Computed values

* LaCu10In (space group Pmmm): vdW-DF-C09 near-Fermi-level density of states (DOS, window half-width ≈ 0.4 eV) 0.405 states/eV per atom
* D024 TiPt3 (space group P63/mmc), Ge substituting for Ti (site 2 of 2), 1 in 12: HSE06 near-Fermi-level density of states (DOS, window half-width ≈ 0.4 eV) 0.252 states/eV per atom